Computed values

crystal	space group	system	method	bulk modulus B_0 [GPa]
Ca₃SO₆	R3̄, No. 148	fixed Ca₃SeO₆ cell	DFT-PBEsol	85
VPdS₂	P6̄m2, No. 187	-	DFT-HSE06	125
TaW₂Mo₈	C2/m, No. 12	-	DFT-PBEsol	282
NaCdAsO₄	I4̄, No. 82	-	SevenNet-0 (machine-learned potential)	34